Calculated properties

DFT-r2SCAN run on V4W5 [I4/mmm] finished: average DOS within approximately ±0.2 eV of the Fermi level = 0.756 states/eV per atom